DFT results

| compound | symmetry | theory | remark | result |
|---|---|---|---|---|
| Ag6ZnIn | R-3 | r²SCAN | - | volume 18.1 Å³ per atom |
| Na2RaSn | Pmmn | r²SCAN | - | plasmonic quality −ε1/ε2 at 633 nm 0.01; sunlight absorbed by an opaque piece 51 %; daylight through a 10 nm film 29 %; width of hyperbolic range 0.00 eV; mean interband ε2 from 800 to 2500 nm 10 |
| Nb3Ga2N | P4132 | r²SCAN | - | quadrupole coupling size (Ga) 20.2 MHz; highest NQR line (Ga) 10.1 MHz; field gradient Vzz (N) -0.90 ×10²¹ V/m²; field gradient's asymmetry (N) 0.00; quadrupole coupling size (N) 0.443 MHz; highest NQR line (N) 0.332 MHz |
| Cs2Sc2HfSe6 | C2/m | HSE | - | theoretical band gap 2.00 eV |
| La2GaSn8 | P4/mmm | r²SCAN | - | states at the Fermi level per eV per atom of its element (La 5d) 0.52; states at the Fermi level per eV per atom of its element (La 4f) 0.15; states at the Fermi level per eV per atom of its element (Ga 4s) 0.17; states at the Fermi level per eV per atom of its element (Ga 4p) 0.21; states at the Fermi level per eV per atom of its element (Sn 5s) 0.061; states at the Fermi level per eV per atom of its element (Sn 5p) 0.43 |
| Mg4Mo3O12 | Pnma | r2SCAN+U | - | elastic constant (C11) 196 GPa; elastic constant (C12) 62.8 GPa; elastic constant (C13) 48.0 GPa; elastic constant (C22) 205 GPa; elastic constant (C23) 66.9 GPa; elastic constant (C33) 149 GPa |
| Ba2Ca2BiSbN | I4mm | r2SCAN+rVV10 | - | reflectance (450 nm) 28 %; reflectance (550 nm) 25 %; reflectance (633 nm) 18 %; reflectance (650 nm) 17 % |
| Tl2MoO2F4 | Ama2 | r²SCAN | - | volume 16.8 Å³ per atom |
| Dy2Ni2Sn | P4/mbm | r²SCAN | metallic, and in good metals electrons carry most of the heat | electronic thermal conductivity by Wiedemann Franz at 300 K 27 W/(m K); bulk over shear modulus 2.49; longitudinal sound speed 3.90 km/s; transverse sound speed 1.99 km/s; mean sound speed 2.23 km/s; Debye temperature 247 K; minimum lattice thermal conductivity 0.61 W/(m K) |
| Tb2FeSi2 | C2/m | r²SCAN | metallic, and in good metals electrons carry most of the heat | bulk over shear modulus 1.43; longitudinal sound speed 4.95 km/s; transverse sound speed 2.98 km/s; mean sound speed 3.29 km/s; Debye temperature 364 K; minimum lattice thermal conductivity 0.84 W/(m K) |
| SrAu2SnS4 | I222 | r2SCAN+rVV10 | - | elastic constant (C11) 76.1 GPa; elastic constant (C12) 17.7 GPa; elastic constant (C13) 32.5 GPa; elastic constant (C22) 56.4 GPa; elastic constant (C23) 21.8 GPa; elastic constant (C33) 36.0 GPa |
| SrAgSn2 | Cmcm | r²SCAN | - | field gradient Vzz (Sr) 1.38 ×10²¹ V/m²; field gradient's asymmetry (Sr) 0.15; quadrupole coupling size (Sr) 10.2 MHz; highest NQR line (Sr) 1.70 MHz; field gradient Vzz (Ag) 2.63 ×10²¹ V/m²; field gradient's asymmetry (Ag) 0.17 |
| HfZr2Ni2AuZn3 | Amm2 | r²SCAN | - | electrons per atom (filled shells, Hf 5d) 3.3; band centre from the Fermi level (filled shells, Hf 5d) -2.34 eV; electrons per atom (filled shells, Zr 4d) 3.4; band centre from the Fermi level (filled shells, Zr 4d) -2.19 eV; electrons per atom (filled shells, Ni 3d) 8.8; band centre from the Fermi level (filled shells, Ni 3d) -2.28 eV |
| RbBiS2 | R-3m | r2SCAN+rVV10 | - | mean Bader basin volume (Rb) 27.5 Å³; mean Bader basin volume (Bi) 22.3 Å³; mean Bader basin volume (S) 31.8 Å³ |
| YNi3AlB | P6/mmm | r²SCAN | - | shear modulus 72.1 GPa; Young's modulus 188 GPa; Poisson ratio 0.30; density 6.51 g/cm³; hydrostatic bulk modulus 156 GPa; universal anisotropy index 0.31 |
| FeTaO4 | Cmm2 | r2SCAN+U | - | mean Bader charge (Fe) 1.99 e; mean Bader charge (Ta) 3.05 e; mean Bader charge (O) -1.26 e |
| Zr3Ti2Ir3 | P63/mcm | r²SCAN | - | resistivity times mean free path along worst axis 28.2 ×10⁻¹⁶ Ω m² |
| CaGeF | R-3m | HSE | - | theoretical band gap 1.79 eV |
| Zr2Ta3Mo | R-3m | r²SCAN | - | interband ε2 (0.5 eV) 97; interband ε2 (0.75 eV) 64; interband ε2 (1 eV) 43; interband ε2 (1.25 eV) 31; interband ε2 (1.5 eV) 28; interband ε2 (2 eV) 29 |
| BaCaZn2Ga2 | P-3m1 | r²SCAN | - | plasma frequency 3.61 eV; rms Fermi velocity 5.66 ×10⁵ m/s; resistivity times mean free path 23.0 ×10⁻¹⁶ Ω m²; lowest plasma frequency 3.29 eV; highest plasma frequency 3.75 eV; resistivity times mean free path along best axis 21.4 ×10⁻¹⁶ Ω m² |
| Sc8CuGa2 | C2/m | r²SCAN | - | largest spin moment within a sphere 0.21 μB |
| C18H6Mn3O12 | P21/c | r2SCAN+rVV10 | - | mean Bader charge (Mn) 1.60 e; mean Bader charge (H) 0.09 e; mean Bader charge (C) 0.56 e; mean Bader charge (O) -1.29 e |
| Sr2Ca2Cu3GaO9 | Ima2 | r²SCAN | - | mean Bader basin volume (Sr) 16.0 Å³; mean Bader basin volume (Ca) 11.0 Å³; mean Bader basin volume (Cu) 10.0 Å³; mean Bader basin volume (Ga) 9.7 Å³; mean Bader basin volume (O) 13.1 Å³ |
| Mg4Pt2GaAl | P-6m2 | r²SCAN | - | mean Bader basin volume (Mg) 6.5 Å³; mean Bader basin volume (Pt) 42.7 Å³; mean Bader basin volume (Ga) 19.3 Å³; mean Bader basin volume (Al) 10.9 Å³ |